Computed values

InAlPSb (Pmm2), ε_[001] = -2%, uniaxial by DFT-LDA => volume per atom 26 Å3/atom